Calculated properties

compound, symmetry, method, lowest ω_opt(Γ) (< 0 if imaginary) [cm^-1]
GaHf3N, Cmcm, DFT-PBEsol, 89.77
KCsS, P4/nmm, PET-MAD-S 1.6+D3(BJ) (machine-learned potential), 48.10